When a sheet of PbSe [Cmcm] (3 layers) is calculated with rev-vdW-DF2, the energy of cleavage is 0.46 J m⁻².
When As substituting for Te in a sheet of HfSeTe (14.3% As) is calculated with PBEsol, the work function Φ is 5.13 eV.